Calculated properties

According to AMSET without the carriers' screening of phonons (r2SCAN's bands fitted to HSE06's, with spin-orbit coupling), TlLaSe2 [R-3m] has an AMSET electron drift mobility at T = 600 K of 3 cm2/V·s, an AMSET power factor at 600 K and optimal electron doping of 9.2 μW/(cm K²), an AMSET thermopower at n = 10¹⁹ cm⁻³ and T = 600 K of -507 uV/K, a zT_max (n-type, 600 K, assumed κ_lat) of 0.40, an electron drift mobility along the second-best axis at T = 600 K from AMSET of 4 cm2/V·s and an intrinsic electron–polar-phonon scattering rate at 600 K of 493.6 per ps. According to HSE, Be2Ge2AsP3 [C2, #5] has a net magnetic moment μ of 0.00 μB/atom. At the Boltzmann equation in r2SCAN+rVV10, with Se's mass set to 32 level, Y2SnSe [I41/amd] (temperature: 300, mass of: Se, mass: 32.0) shows an average phonon linewidth-to-frequency ratio at 300 K from the r2SCAN Boltzmann transport equation with the mass of one element modified of 1.21 %, a relative coherence contribution to the lattice thermal conductivity at 300 K (BTE, r2SCAN, one element's mass changed) of 1.72 %, a 4-phonon to total scattering rate ratio τ_4ph⁻¹/τ_tot⁻¹ for heat-carrying modes with one element's mass rescaled (phonon BTE, r2SCAN, 300 K) of 8.5 % and a phonon mean free path at 50% cumulative lattice thermal conductivity at 300 K (BTE, r2SCAN, one element's mass changed) of 56.7 nm. According to perturbation theory (r2SCAN), Mg2Zn3SeS4 [I-4m2, #119] has an electronic dielectric constant supplied to AMSET of 4.8. At the r2SCAN+rVV10 level, the (11-21) BaZn3Al2 surface [P6/mmm, #191] shows a surface energy of 0.85 J/m^2. According to r²SCAN, Ti2VMo2 [R-3m, #166] (remark: the magnetic order is undecided) has a net magnetic moment μ of 0.12 μB/atom. At the r2SCANh, of the electrons alone, at long wavelengths level, HgSn(BO3)2 [R-3, #148] shows a double refraction of 0.109 and a refractive index of 1.891. At the r²SCAN level, BaV3O8 [P21/m] (remark: without scattering by spins) shows a phononic thermal conductivity κph parallel to the crystallographic a axis at 300 K from the BTE at the r2SCAN level of 1.31 W/(m K), a lattice thermal conductivity along the b axis at 300 K (BTE, r2SCAN) of 2.10 W/(m K), a c-axis lattice thermal conductivity at 300 K from the Boltzmann transport equation with r2SCAN of 0.93 W/(m K), a mean κ_lat at 300 K with no phonon–isotope scattering (r2SCAN phonon BTE) of 1.44 W/(m K) and a lattice thermal conductivity along the most conductive direction at 300 K (BTE, r2SCAN) of 2.10 W/(m K). At the r²SCAN level, Li4Bi2O5 [P-1] shows a net magnetic moment μ of 0.00 μB/atom. According to Boltzmann equation in the hybrid HSE06, TlCuZrS3 [Cmcm, #63] has a HSE06 average phonon linewidth-to-frequency ratio at 300 K of 8.2 %. At the r²SCAN level, the (112) surface of Fe5Sn2B [I4/mcm] (remark: perhaps lowered by a distortion) shows a surface energy of 0.82 J/m^2. At the strained cells' stresses (r2SCAN+rVV10) level, PbSb2Te4 [R-3m, #166] (temperature: 600, bands: hse06, carriers: electrons, doping: 19) shows a longitudinal elastic modulus (AMSET input) of 62 GPa. At the r²SCAN level, In4SnSe4 [Pa-3] shows a lattice thermal conductivity along the most conductive direction at 300 K (BTE, r2SCAN) of 2.83 W/(m K). According to r2SCAN+rVV10, ZnH2Se2O8 [P21/c, #14] has a formation energy of -0.93 eV per atom. At the r²SCAN level, stannite Cu2HgGeTe4 shows a rigidity modulus of 22 GPa and a Young's modulus of 59 GPa. At the r2SCAN+U level, Cr4SiS8 [F-43m] shows a r2SCAN+U full-QHA orientation-averaged linear expansion coefficient αL(300 K) of 9.4 ×10⁻⁶ K⁻¹ and a fraction of the positive contribution to thermal expansion canceled by modes with negative Grüneisen parameters at 300 K (r2SCAN+U) of 0.00 %. According to r²SCAN, Hf4GeN3 [P63/mmc] has a ρ of 12.88 g/cc, an E_compound − E_competing phases of 79 meV atom⁻¹, a cohesive energy per atom of 7.05 eV per atom and a density of states at the Fermi energy of 0.31 per eV per atom. According to HSE, ScSBr [Pmmn, #59] has a computed energy gap of 3.19 eV. According to GGA-PBEsol, TiNiGa [P-62m, #189] has a ρ of 7.27 g/cc, an E_compound − E_competing phases of -35 meV atom⁻¹ and a density of states at the Fermi energy of 0.69 per eV per atom. According to r²SCAN, NdRe2Ge2 [C2/m] has a formation energy of -0.47 eV per atom. At the r²SCAN level, La4O4TeS2 [Amm2] shows a net magnetic moment μ of 0.00 μB/atom. According to HSE, caesium zirconate (Cs2ZrO3) [Cmcm, #63] has a computed smallest direct band-gap energy Eg,dir of 5.40 eV. Experiment gives AlSb (F-43m) a density of 4.26 g/cm³ (300 K) and a cohesive energy of 160 kcal/mol (ZnS type, atomization enthalpy at 298 K, thermochemical cycle). At the r2SCAN+rVV10 level, zincblende aluminium antimonide shows a ρ of 4.23 g/cc, an E_compound − E_competing phases of -238 meV atom⁻¹ and a cohesive energy per atom of 3.51 eV per atom. According to r²SCAN, LaCoSi3 [I4mm, #107] has a formation energy of -0.61 eV per atom. According to r2SCAN+rVV10, SrNi2Sn2 [P4/nmm, #129] has an average volume per atom of 20.4 Å³/atom. According to r2SCAN+U, NiUO4 [Imma, #74] has a ρ of 8.26 g/cc and an E_compound − E_competing phases of 5 meV atom⁻¹. At the r²SCAN level, Y3Pd20P6 [Fm-3m] shows a net magnetic moment μ of 0.00 μB/atom. At the HSE level, LiLuSe2 [R-3m, #166] shows a computed smallest direct band-gap energy Eg,dir of 3.88 eV. According to r2SCAN, harmonic, CaGeN2 [I-42d] has a softest optical mode frequency at the Γ point (r2SCAN, negative for an unstable mode) of 145 cm^-1, a frequency of the top phonon branch at Γ at the r2SCAN level, ignoring LO-TO splitting of 785 cm^-1, a softest cell-doubling zone-boundary phonon in r2SCAN (imaginary frequencies given as negative) of -39 cm^-1, a r2SCAN most negative phonon frequency (0 if no imaginary modes) of -39 cm^-1 and a phonon cutoff frequency from r2SCAN of 822 cm^-1. At the HSE06+D3 level, HgZnSn2As4 [I-4, #82] shows a computed smallest direct band-gap energy Eg,dir of 0.27 eV, a computed band gap with SOC of 0.14 eV, a ρ of 6.48 g/cc and an E_compound − E_competing phases of 18 meV atom⁻¹. At the r²SCAN level, ScOsGe [P-62m, #189] shows a ⟨ε2^inter⟩ (λ = 800–2500 nm) of 10.3, a mean absorption cross section per unit volume of a small sphere in water at wavelengths from 700 to 1350 nm of 2.32 μm² per μm³ and a mean absorption cross section per unit volume of a small sphere in water at wavelengths from 400 to 700 nm of 9.2 μm² per μm³. At the r2SCAN+U level, NiVO4 [C2/c, #15] (temperature: 300) shows a relative weight of four-phonon processes in the scattering of heat-conducting phonons at 300 K (r2SCAN+U Boltzmann transport) of 3.0 % and a MFP above which phonons contribute half of κL at 300 K from the Boltzmann transport equation with r²SCAN+U of 32.6 nm.